Calculations on the transition state for the gas-phase ligand-exchange reaction GaF3 + SiCl(CH3)3 → GaClF2 + SiF(CH3)3 (on the singlet potential energy surface) with ωB97X-D3(BJ) yield a r(Ga–F) for the bond being broken of 1.86 Å, a Ga–F Mayer BO (bond being broken) of 0.60, a r(Si–Cl) for the bond being broken of 2.53 Å, a Si–Cl Mayer BO (bond being broken) of 0.48, a forming Ga–Cl bond length of 2.22 Å and a MBO of the forming Ga–Cl bond of 0.73.
With r2SCAN on HSE06 geometries, we obtain for the arsenic–vacancy complex (AsGe–VGe) in rutile GeO2 (charge -2, spin 1/2, about C1 symmetry, nucleus: O with 2 Ge at 1.77 Å, 2.79 Å from the atom with the most spin) (remark: the sign means little, as η is near 1) an e²qQ/h for ¹⁷O of -6.58 MHz.
Calculations on initially bare rutile TiO2(110), after replacing 0.9 O per nm² by S (1.15 nm² cell) with r2SCAN+rVV10 (remark: sensitive to the slab's thickness) yield a vacuum level offset between the modified and unmodified surfaces (modified minus unmodified), referenced to the bulk-like region of the slab of 0.14 eV.
With optB88-vdW//rev-vdW-DF2, we obtain for *Hf(NH2)F + *H → *Hf(NH2) + *HF on the mixed Hf/N-terminated HfN(100) surface (remark: the same calculation in rev-vdW-DF2 missed its lab check; freeing the products takes more than this barrier; the path's real top is probably higher; only an estimate, as no saddle converged; a reactant or product has no intact minimum) an activation energy Ea (reference: reactants adsorbed separately) of 3.19 eV.
With rev-vdW-DF2, we obtain for the reaction MoH2Cp2* → MoH2(Cp)* + (Cp)* on Mo(110) precovered with 11.4 NH per nm² (A = 1.75 nm²) (remark: this method missed its lab check on clean surfaces' barriers) a saddle-point energy with respect to the gaseous reactant of 1.05 eV.
With r2SCAN on PBEsol geometries, we obtain for randomly located silicon vacancy defects (V_Si) in VSi2 [No. 180] (12.2 per 100 lattice sites, i.e. 18% of the Si sublattice, ferromagnetic initialization) (remark: some moments ended antiparallel, which may not be the lowest order; the lattice partly rebuilt itself on relaxing; a cell changed shape, which a film might not allow; this functional tends to overestimate metals' moments) an average magnitude of the atomic magnetic moments of 0.09 μ_B and a maximum magnitude of the on-site magnetic moment of 1.36 μ_B.
With r²SCAN, we obtain for InAs [No. 216] (under (001)[110] shear, all other stress components relaxed) a strain normal to the shear plane at 21% shear strain of 3.5 %, a strain normal to the shear plane at 24.5% shear strain of 4.3 %, a strain normal to the shear plane at 28% shear strain of 5.3 %, a strain normal to the shear plane at 31.5% shear strain of 6.4 %, a strain normal to the shear plane at 35% shear strain of 7.4 % and a strain normal to the shear plane at 38.5% shear strain of 14.2 %.
With r2SCAN on r2SCAN+rVV10 geometries, we obtain for a W atom (bonded to 5 Cl, and to 4 Al of the surface) of intact adsorbed WCl5 on pristine aluminum (111) substrate (areal coverage of 0.91 per square nanometer) (remark: may be in another magnetic state) a ground-state Bader charge of W of 0.46 e, a Bader charge of W with the core hole (hole charge included) of 0.06 e and a Bader electrons gained by the adsorbate upon core-hole creation (overestimates the charge transfer) of 1.24.
With rev-vdW-DF2, we obtain for the δ-Ni2Si(100) slab in which one Ni atom 4.4 Å below the Ni-terminated surface is replaced by Nb (shortest axis b, longest axis c) a height of Nb relative to the top atomic plane of the clean surface of -4.17 Å, a Nb offset from the lattice site of 0.24 Å, a Nb–Si NN distance of 2.55 Å, a Nb–Ni NN distance of 2.59 Å, a net Bader charge of Nb of 0.98 e and a maximal displacement magnitude among host atoms of 0.38 Å.
Calculations on cubic zinc-blende ZnO with La substituted on 12.5% of the cation sites and 6.25% of the cation sites left vacant for charge compensation (fully relaxed, single Zn39La6O48 SQS) with r²SCAN (remark: not checked against measurements) yield a relative energy (wurtzite phase = 0) of 22.6 meV per formula unit.
With ωB97M-V/C-PCM//B3LYP-D4, we obtain for the aqueous cleavage of the Si-B bond of SiF3-BH3⁻ (a cluster model of boron-doped silicon) by water (neat H₂O, associative path, 3 added explicit H₂O) (remark: this method missed its lab check) a Gibbs free energy barrier at 25 °C (largest rise from the reactants or any preceding minimum) of 143.8 kJ/mol and a common logarithm of the transition-state theory (TST) rate per bond per second in pure water at 25 °C of -12.4.
With r2SCAN+rVV10//rev-vdW-DF2, we obtain for the reaction SiH2Cl2* → SiHCl2* + H* on Si-terminated TaSi2(10-12) precovered with 6.5 I per nm² (1.53 nm² cell) (remark: not checked against measurements; the surface itself rearranges; an adsorbed state may be short-lived; it may split as it lands; the layer rearranges into a higher form than its reference, and a lower one may exist; the search may have missed a lower arrangement of the layer) an energy change of the surface reaction, each species adsorbed on its own of 0.75 eV.
Calculations on I/Ge(100), coverage 1.6 I nm⁻², adsorbed on the clean p(2×2) buckled-dimer reconstruction (cell area 1.28 nm²) with r2SCAN+rVV10 yield a nbb,broken per simulation cell of 0.
With a mean-field microkinetic model on rev-vdW-DF2 (worse than guessing on published processes), we obtain for thermal ALD of Co on Co(0001) from Co(Me-amd)2, then H2O (doses: 10 Pa for 2 s then 100 Pa for 10 s, with 5 s purges, Me-amd: N,N'-dimethylacetamidinate) (remark: this model missed its lab check; may miss an oxide, with no Hubbard U; the model has no sink for the precursor's carbon, so any that stays limits growth; saturation is unsure, as dense layers rebuild the surface; no growth of Co, with solid C favoured; that may be false, as this functional puts deposition too far uphill) a net Co growth per cycle at 100 °C of 0.00 atoms/nm² and a net Co growth per cycle at 200 °C of 0.023 atoms/nm².
Calculations on a Zn atom (neighbours O at 1.95, 1.99, 2.13 and 2.28 Å; H at 1.69 Å; nearest metal Ga at 2.79 Å; 1.69 Å from the defect) at interstitial H (charge -1; as H on metal; nearest metals Zn at 1.7 Å, Ga at 1.9 Å, Zn at 2.4 Å, Ga at 2.5 Å and In at 3.4 Å) in amorphous In-Ga-Zn-O (In:Ga:Zn = 1:2:1) with LAK on r2SCAN geometries (remark: such values missed their lab check; a learned potential made the glass; usually not the lowest form at this charge) yield a ⁶⁷Zn quadrupolar coupling constant C_Q of 20.4 MHz and an electric field gradient asymmetry parameter of 0.71.
Calculations on monoclinic (P21/c) ZrO2 with Si on 6.25% of the cation sites and Sn on 6.25% of the cation sites (stress-free, one quasi-random Zr28Si2Sn2O64 cell) with HSE06 on r2SCAN+rVV10 geometries (remark: not checked against measurements; the monoclinic phase is strongly distorted; a more distorted form of the stress-free monoclinic phase is lower) yield a calculated Eg (counting any defect levels) of 5.3 eV.